Compound, Space group, Functional, a [Å], Unit-cell parameter b [Å], Unit-cell parameter c [Å]
Si1 Sn1, Pm, r²SCAN, 7.363, 4.239, 10.41